Calculated properties

r2SCAN run on LaNi6Si4 (P-6m2) finished: shear modulus = 75 GPa, Young's modulus of elasticity = 197 GPa
r2SCAN run on Re3Fe4Pd (P-6m2) finished: shear modulus = 92 GPa, Young's modulus of elasticity = 242 GPa
r2SCAN run on Na3GaAs2 (Ibam) finished: shear modulus = 12 GPa, Young's modulus of elasticity = 30 GPa
PBEsol run on Ti4Mn6AlGe (P-3m1) finished: shear modulus = 97 GPa, Young's modulus of elasticity = 251 GPa